First-principles data

- PaI4F (space group I4/m, #87): r2SCAN + spin-orbit coupling energy separation of the spin-split valence bands 0.00 meV, spin-splitting parameter α of the valence band 0.00 eV Å, spin splitting ΔCB 0.00 meV, linear spin-splitting coefficient of the conduction band 0.00 eV Å
- KHSeO3 (space group P-1): r2SCAN + spin-orbit coupling energy separation of the spin-split valence bands 0.00 meV, spin-splitting parameter α of the valence band 0.00 eV Å, spin splitting ΔCB 0.00 meV, linear spin-splitting coefficient of the conduction band 0.00 eV Å
- C16H10O5 (space group Pc, #7): r2SCAN + spin-orbit coupling energy separation of the spin-split valence bands 0.00 meV, spin splitting ΔCB 0.00 meV
- Au3SnP7 (space group P21/m, #11): r2SCAN + spin-orbit coupling energy separation of the spin-split valence bands 0.00 meV, spin-splitting parameter α of the valence band 0.00 eV Å, spin splitting ΔCB 0.00 meV, linear spin-splitting coefficient of the conduction band 0.00 eV Å
- RbHPO3F (space group P21/c, #14): r2SCAN + spin-orbit coupling energy separation of the spin-split valence bands 0.00 meV, spin-splitting parameter α of the valence band 0.00 eV Å, spin splitting ΔCB 0.00 meV, linear spin-splitting coefficient of the conduction band 0.00 eV Å
- Na2PbHfCl8 (space group P2/m, #10): r2SCAN + spin-orbit coupling energy separation of the spin-split valence bands 0.00 meV, spin-splitting parameter α of the valence band 0.00 eV Å, spin splitting ΔCB 0.00 meV, linear spin-splitting coefficient of the conduction band 0.00 eV Å
- NaLi2BP2O8 (space group P-1, #2): r2SCAN + spin-orbit coupling energy separation of the spin-split valence bands 0.00 meV, spin-splitting parameter α of the valence band 0.00 eV Å, spin splitting ΔCB 0.00 meV, linear spin-splitting coefficient of the conduction band 0.00 eV Å
- Lu2Hf2O7 (space group C2/m, #12): r2SCAN + spin-orbit coupling energy separation of the spin-split valence bands 0.00 meV, spin-splitting parameter α of the valence band 0.00 eV Å, spin splitting ΔCB 0.00 meV, linear spin-splitting coefficient of the conduction band 0.00 eV Å
- CsRb2TlBr4 (space group P2/m): r2SCAN + spin-orbit coupling energy separation of the spin-split valence bands 0.00 meV, spin-splitting parameter α of the valence band 0.00 eV Å, spin splitting ΔCB 0.00 meV, linear spin-splitting coefficient of the conduction band 0.00 eV Å
- Y2GeTe4 (space group C2/m, #12): r2SCAN + spin-orbit coupling energy separation of the spin-split valence bands 0.00 meV, spin-splitting parameter α of the valence band 0.00 eV Å, spin splitting ΔCB 0.00 meV, linear spin-splitting coefficient of the conduction band 0.00 eV Å
- CsKTl2I4 (space group P2/m): r2SCAN + spin-orbit coupling energy separation of the spin-split valence bands 0.00 meV, spin-splitting parameter α of the valence band 0.00 eV Å, spin splitting ΔCB 0.00 meV, linear spin-splitting coefficient of the conduction band 0.00 eV Å
- C13H13F3O2 (space group P-1, #2): r2SCAN + spin-orbit coupling energy separation of the spin-split valence bands 0.00 meV, spin-splitting parameter α of the valence band 0.00 eV Å, spin splitting ΔCB 0.00 meV, linear spin-splitting coefficient of the conduction band 0.00 eV Å
- K2NaP (space group P63/mmc, #194): r2SCAN + spin-orbit coupling energy separation of the spin-split valence bands 0.00 meV, spin-splitting parameter α of the valence band 0.00 eV Å, spin splitting ΔCB 0.00 meV, linear spin-splitting coefficient of the conduction band 0.00 eV Å
- C4H14Br4N2Sn (space group P21/c, #14): r2SCAN + spin-orbit coupling energy separation of the spin-split valence bands 0.00 meV, spin-splitting parameter α of the valence band 0.00 eV Å, spin splitting ΔCB 0.00 meV, linear spin-splitting coefficient of the conduction band 0.00 eV Å
- Ca2AlO3Br (space group P4/nmm, #129): r2SCAN + spin-orbit coupling energy separation of the spin-split valence bands 0.00 meV, spin-splitting parameter α of the valence band 0.00 eV Å, spin splitting ΔCB 0.00 meV, linear spin-splitting coefficient of the conduction band 0.00 eV Å
- ZnPd(NH3)4(C2O4)2·4H2O (space group I222, #23): r2SCAN + spin-orbit coupling energy separation of the spin-split valence bands 0.00 meV, spin splitting ΔCB 0.00 meV
- Rb4H2IBr (space group P2/m, #10): r2SCAN + spin-orbit coupling energy separation of the spin-split valence bands 0.00 meV, spin-splitting parameter α of the valence band 0.00 eV Å, spin splitting ΔCB 0.00 meV, linear spin-splitting coefficient of the conduction band 0.00 eV Å
- K3Y2ScO6 (space group C2/m, #12): r2SCAN + spin-orbit coupling energy separation of the spin-split valence bands 0.00 meV, spin-splitting parameter α of the valence band 0.00 eV Å, spin splitting ΔCB 0.00 meV, linear spin-splitting coefficient of the conduction band 0.00 eV Å
- Se2S (space group P1, #1): r2SCAN + spin-orbit coupling energy separation of the spin-split valence bands 73 meV, spin splitting ΔCB 50 meV, linear spin-splitting coefficient of the conduction band 0.27 eV Å
- Ti(HPO3)2 (space group P-3, #147): r2SCAN + spin-orbit coupling energy separation of the spin-split valence bands 0.00 meV, spin-splitting parameter α of the valence band 0.00 eV Å, spin splitting ΔCB 0.00 meV, linear spin-splitting coefficient of the conduction band 0.00 eV Å
- Ba2CaAl2Sb4 (space group C2/m): r2SCAN + spin-orbit coupling energy separation of the spin-split valence bands 0.00 meV, spin-splitting parameter α of the valence band 0.00 eV Å, spin splitting ΔCB 0.00 meV, linear spin-splitting coefficient of the conduction band 0.00 eV Å
- NaAgSnCl4 (space group Imma): r2SCAN + spin-orbit coupling energy separation of the spin-split valence bands 0.00 meV, spin-splitting parameter α of the valence band 0.00 eV Å, spin splitting ΔCB 0.00 meV, linear spin-splitting coefficient of the conduction band 0.00 eV Å
- Ca3AlN3 (space group Cmcm, #63): r2SCAN + spin-orbit coupling energy separation of the spin-split valence bands 0.00 meV, spin-splitting parameter α of the valence band 0.00 eV Å, spin splitting ΔCB 0.00 meV, linear spin-splitting coefficient of the conduction band 0.00 eV Å
- BaNb4O11 (space group P6322, #182): r2SCAN + spin-orbit coupling energy separation of the spin-split valence bands 0.00 meV, spin-splitting parameter α of the valence band 0.06 eV Å, spin splitting ΔCB 61 meV
- K2Li2ZrSe4 (space group C2/m): r2SCAN + spin-orbit coupling energy separation of the spin-split valence bands 0.00 meV, spin-splitting parameter α of the valence band 0.00 eV Å, spin splitting ΔCB 0.00 meV, linear spin-splitting coefficient of the conduction band 0.00 eV Å
- ordered PbTe0.5Se0.5 (space group R-3m, #166): r2SCAN + spin-orbit coupling energy separation of the spin-split valence bands 0.00 meV, spin-splitting parameter α of the valence band 0.00 eV Å, spin splitting ΔCB 0.00 meV, linear spin-splitting coefficient of the conduction band 0.00 eV Å
- La2SbN (space group Pnma, #62): r2SCAN + spin-orbit coupling energy separation of the spin-split valence bands 0.00 meV, spin-splitting parameter α of the valence band 0.00 eV Å, spin splitting ΔCB 0.00 meV, linear spin-splitting coefficient of the conduction band 0.00 eV Å
- Li3CuO3 (space group P42/mnm): r2SCAN + spin-orbit coupling energy separation of the spin-split valence bands 0.00 meV, spin-splitting parameter α of the valence band 0.00 eV Å, spin splitting ΔCB 0.00 meV, linear spin-splitting coefficient of the conduction band 0.00 eV Å
- LuTiO3Cl (space group C2/m, #12): r2SCAN + spin-orbit coupling energy separation of the spin-split valence bands 0.00 meV, spin-splitting parameter α of the valence band 0.00 eV Å, spin splitting ΔCB 0.00 meV, linear spin-splitting coefficient of the conduction band 0.00 eV Å
- NH4(C2HO4)(C2H2O4)·2H2O (space group P-1, #2): r2SCAN + spin-orbit coupling energy separation of the spin-split valence bands 0.00 meV, spin-splitting parameter α of the valence band 0.00 eV Å, spin splitting ΔCB 0.00 meV, linear spin-splitting coefficient of the conduction band 0.00 eV Å
- BeAl2O4 (space group Pnma): r2SCAN + spin-orbit coupling energy separation of the spin-split valence bands 0.00 meV, spin-splitting parameter α of the valence band 0.00 eV Å, spin splitting ΔCB 0.00 meV, linear spin-splitting coefficient of the conduction band 0.00 eV Å
- PdB2O4 (space group I-42d, #122): r2SCAN + spin-orbit coupling energy separation of the spin-split valence bands 1 meV, spin splitting ΔCB 0.00 meV